Simulation summary

trigonal AuCu5I6 (gold copper iodide) (P3m1) / MACE-MPA-0 (machine-learned potential) / bulk modulus: 38 GPa